| Crystal | Symmetry | Case | Theory | Maximum dynamically screened moment of a d shell in the paramagnetic state [μ_B] | max. instantaneous d moment [μ_B] |
|---|---|---|---|---|---|
| MgMnHfSe4 | Imma | Bi substituting for Mn, 1 in 4 | PBEsol+DMFT | 4.798 | 4.819 |